Simulation summary

PBE run on Y4P3N [Pm-3m] finished: shear modulus (Hill average) = 66.71 GPa, Young's modulus (Hill average) = 161.7 GPa, highest zone-centre vibration of the computed cell = 316.4 cm⁻¹, Poisson's ratio (Hill average) = 0.212, longitudinal speed of sound in a polycrystal = 6.307 km/s, transverse speed of sound in a polycrystal = 3.815 km/s
PBEsol run on GeSb2Se4 [R-3m] finished: volume = 23.5 Å³ per atom
PBEsol run on HfNiSi2 [Pmn21], (100) surface, 7.7 Å film finished: density of states within about 0.2 eV of the Fermi level = 0.378 states/eV per atom
r2SCAN run on Hf3SnO8 [Fmm2] (remark: doubtful: the cell's symmetry or starting geometry may have kept it from a lower structure) finished: density = 9.750 g/cm³, mean distance to the nearest neighbour = 2.026 Å, mean distance from Sn to its 4 nearest neighbours = 1.981 Å
PBEsol run on GaAl4As5 [Imm2], (100) surface, 6.0 Å film finished: surface energy = 0.84 J/m²
PBEsol run on Bi4Sb2Se9, 2D form finished: mean distance to the nearest neighbour = 2.821 Å, height between the outermost atoms = 6.931 Å, lattice constant a = 7.058 Å, lattice constant b = 12.22 Å, mean distance from Sb to its 6 nearest neighbours = 2.886 Å, mean distance from Bi to its 6 nearest neighbours = 2.945 Å
PBEsol run on Ge5Si9 [R3m] finished: lattice constant a = 3.896 Å, lattice constant c = 66.74 Å
LDA run on NiSi2Ti, film, in (100) orientation,, around 8 Å in thickness, indices relative to the ordered structure's axes, outermost Ti exchanged for Hf finished: density of states within about 0.2 eV of the Fermi level = 0.380 states/eV per atom
PET-OMat-S (machine-learned potential) run on tetragonal AgAl12Au2CuLa4 [I4mm, tetragonal] finished: shear modulus (Hill average) = 45.95 GPa, Young's modulus (Hill average) = 115.9 GPa, highest zone-centre vibration of the computed cell = 332.7 cm⁻¹, energy of mixing from La2AuAgAl6 and La2AuCuAl6 in the P4mm structure = -0.758 meV/atom
PET-OMAD-S (machine-learned potential) run on trigonal CdHgSSe [P3m1, trigonal] (remark: without LO-TO splitting) finished: highest zone-center phonon = 255 cm⁻¹
r2SCAN run on SnSi2N4 [Pm] (remark: doubtful) finished: hole mass (harmonic mean over directions) = 4.709 m_e
PBE run on monoclinic Ni3PtSi4 [Pm, monoclinic] finished: lattice constant a = 5.286 Å, lattice constant b = 3.425 Å, lattice constant c = 5.762 Å, β of the conventional cell = 90.21 °